First-principles data

## Bi3FeMo2O12 (space group C2/c)
PBEsol results
mean atomic volume: 13.6 A^3/atom